| Crystal | Symmetry | System | Theory | Relative change in volume ΔV/V$_{0}$ [%] |
|---|---|---|---|---|
| GeSnN2 | R-3m | at 7.5 GPa | r²SCAN | -4.265 |
| tetragonal ScInN$_{2}$ | No. 123 | pressurized to 4.5 GPa | GGA-PBE | -2.373 |
| TiZrO4 | R-3m | at 20 GPa | r²SCAN | -6.483 |
| rhombohedral CuSbTe$_{2}$ | No. 160 | pressurized to 2 GPa | GGA-PBE | -5.082 |
| trigonal TaSiCSn | No. 156 | pressurized to 5 GPa | GGA-PBEsol | -3.365 |
| rhombohedral Mg$_{2}$Zn$_{3}$O$_{5}$ | No. 166 | pressurized to 3 GPa | GGA-PBE | -1.786 |
| Co5Ge2Si3 | P4/mmm | at 8 GPa | GGA-PBEsol | -3.534 |